Simulation summary

low-cristobalite SiO2(101) (single-silanol coverage: 4.9 nm⁻²), band of the antisymmetric Ga-O stretch of OH bonded to Ga (one mode per cell) at the reacting site before the step Ga-O-H* + HfCl4 → Ga-O-HfCl3* + HCl (earlier: GaMe3 binds at O-H and loses Me as CH4, then H2O replaces the grafted group's Me with OH, releasing CH4 (twice)), cell area 1.6 nm²; rev-vdW-DF2; average length of the stretching bonds 1.818 Å